DFT results

At the r2SCAN+U level, KFeCr2O8 (C2/m) shows a ratio of bulk modulus to shear modulus of 1.60, a longitudinal elastic wave velocity (vl) of 4.41 km s⁻¹, a vt of 2.57 km s⁻¹, an average sound velocity of 2.85 km s⁻¹, a ΘD of 344 K and a minimum lattice thermal conductivity of 0.87 W/m-K.
At the DFT-r2SCAN level, Zr4PdPt3 (Pm) (remark: metallic, and in good metals electrons carry most of the heat) shows a ratio of bulk modulus to shear modulus of 3.64, a longitudinal elastic wave velocity (vl) of 4.49 km s⁻¹, a vt of 2.01 km s⁻¹, an average sound velocity of 2.27 km s⁻¹, a ΘD of 253 K and a minimum lattice thermal conductivity of 0.66 W/m-K.
At the r2SCAN+rVV10 level, SrAl2Te4 (P4/nbm) shows a ratio of bulk modulus to shear modulus of 1.62, a longitudinal elastic wave velocity (vl) of 3.35 km s⁻¹, a vt of 1.95 km s⁻¹, an average sound velocity of 2.17 km s⁻¹, a ΘD of 201 K and a minimum lattice thermal conductivity of 0.39 W/m-K.
According to r2SCAN+rVV10, Ba4In6Bi7 (Im-3m) (remark: metallic, and in good metals electrons carry most of the heat) has a ratio of bulk modulus to shear modulus of 2.26, a longitudinal elastic wave velocity (vl) of 2.72 km s⁻¹, a vt of 1.44 km s⁻¹, an average sound velocity of 1.61 km s⁻¹, a ΘD of 148 K and a minimum lattice thermal conductivity of 0.30 W/m-K.
According to DFT-r2SCAN, ScRuIrAl (F-43m) (remark: metallic, and in good metals electrons carry most of the heat) has a ratio of bulk modulus to shear modulus of 2.23, a longitudinal elastic wave velocity (vl) of 5.54 km s⁻¹, a vt of 2.94 km s⁻¹, an average sound velocity of 3.28 km s⁻¹, a ΘD of 398 K and a minimum lattice thermal conductivity of 1.1 W/m-K.
At the DFT-r2SCAN level, PdAu6Sn (P-6m2) (remark: metallic, and in good metals electrons carry most of the heat) shows a ratio of bulk modulus to shear modulus of 6.99, a longitudinal elastic wave velocity (vl) of 3.16 km s⁻¹, a vt of 1.10 km s⁻¹, an average sound velocity of 1.25 km s⁻¹, a ΘD of 142 K and a minimum lattice thermal conductivity of 0.44 W/m-K.
At the DFT-r2SCAN level, Sc5CoRh4 (P4/mmm) (remark: metallic, and in good metals electrons carry most of the heat) shows a ratio of bulk modulus to shear modulus of 2.10, a longitudinal elastic wave velocity (vl) of 5.68 km s⁻¹, a vt of 3.07 km s⁻¹, an average sound velocity of 3.42 km s⁻¹, a ΘD of 402 K and a minimum lattice thermal conductivity of 1.0 W/m-K.
According to r2SCAN+rVV10, Cu3TaTe4 (P-43m) has a ratio of bulk modulus to shear modulus of 1.52, a longitudinal elastic wave velocity (vl) of 3.16 km s⁻¹, a vt of 1.87 km s⁻¹, an average sound velocity of 2.07 km s⁻¹, a ΘD of 209 K and a minimum lattice thermal conductivity of 0.44 W/m-K.